amorphous indium gallium zinc oxide with an atomic ratio of In:Ga:Zn = 1:3:6, Ga atom (neighbours O at 1.85, 1.89, 1.89 and 1.91 Å; nearest metal Ga at 2.95 Å), defect-free, quenched sample 6; HSE06 ΔSCF on r²SCAN geometries (remark: not checked against measurements; a learned potential made the glass); core-level Ga 2p binding-energy shift (relative to its element's mean in the defect-free film) 0.41 eV